DFT results

Crystal  Space group  Case  Theory  Result
InGa₂SbBi₂  No. 156  -  vdW-DF-cx  density of states within about 0.2 eV of the Fermi level 0.070 states/eV per atom
YO  No. 216  -2% biaxial strain in the (110) plane  PBE  density of states within about 0.2 eV of the Fermi level 0.745 states/eV per atom; mean Fermi velocity 3.956 10⁵ m/s; energy relative to the unstrained cell 8.145 meV/atom; mean in-plane stress, positive in tension -3.648 GPa
MoWO₅  No. 38  on the lattice of HfWO5  r²SCAN  density of states within about 0.2 eV of the Fermi level 0.312 states/eV per atom
RuRh  C2  +1% biaxial strain in the (010) plane  revTPSS  density of states within about 0.2 eV of the Fermi level 0.994 states/eV per atom
TaSe₂  -  2D sheet  PBEsol  density of states within about 0.2 eV of the Fermi level 0.594 states/eV per atom
SrMnOTe  No. 63  -  PBE  density of states within about 0.2 eV of the Fermi level 0.293 states/eV per atom; spin polarisation near the Fermi level -14.31 %; largest spin moment on one atom 3.842 μB
VReS₂Se₂  No. 187  -  PBEsol  density of states within about 0.2 eV of the Fermi level 0.669 states/eV per atom; spin polarisation near the Fermi level -21.77 %; largest spin moment on one atom 0.932 μB
Nb3TiN4  P-6m2  -3% biaxial strain in the (0001) plane  LDA  density of states within about 0.2 eV of the Fermi level 0.322 states/eV per atom
Ti₃VSi₃Ge  No. 6  -  PBE  density of states within about 0.2 eV of the Fermi level 0.624 states/eV per atom
hexagonal close-packed Sn  -  -  optB88-vdW  density of states within about 0.2 eV of the Fermi level 0.553 states/eV per atom
InGaNSb  No. 156  +1% biaxial strain in the (0001) plane  PBE  density of states within about 0.2 eV of the Fermi level 0.194 states/eV per atom; energy relative to the unstrained cell 1.576 meV/atom; mean in-plane stress, positive in tension 1.199 GPa
ZrAl₂Sn  No. 25  +2% uniaxial strain along [100]  MS2  density of states within about 0.2 eV of the Fermi level 0.426 states/eV per atom